Simulation summary

NBrCl (P-1) (+0.8% biaxial strain in the (100) plane) was studied in HSE06+D3, where its longest distance from Cl to its first shell of neighbours equals 2.372 Å.
bromine monochloride (Cmcm) was studied in HSE06+D3, where its longest distance from Cl to its first shell of neighbours equals 2.372 Å.
Within r2SCAN meta-GGA, LuFCl₂ (C2/c) (under 12 GPa) is found to have a longest distance from Cl to its first shell of neighbours of 3.271 Å and a change in volume of -12.75 %.
Within r²SCAN+D3(BJ), C₂H₃AgClN (P2₁/m) (under 4.5 GPa) is found to have a longest distance from Cl to its first shell of neighbours of 2.474 Å and a change in volume of -16.38 %.
B₂Cl₃I₃ (Pm) (under 4.5 GPa) was studied in HSE06+D3, where its longest distance from Cl to its first shell of neighbours equals 1.728 Å and its change in volume equals -32.08 %.
PdTl₂Cl₃Br (Amm2) (-1.6% axial strain in the [001] direction) was studied in r2SCAN meta-GGA, where its longest distance from Cl to its first shell of neighbours equals 2.332 Å and its mean transverse strain equals 0.492 %.
RbTaSCl4 (C2) (+2% biaxial strain in the (010) plane) was studied in DFT (PBEsol), where its longest distance from Cl to its first shell of neighbours equals 2.370 Å and its strain normal to the (010) plane equals -1.329 %.
CH₃Cl (Cmc2₁) (under 1.5 GPa) was studied in HSE06+D3, where its longest distance from Cl to its first shell of neighbours equals 1.770 Å and its change in volume equals -12.43 %.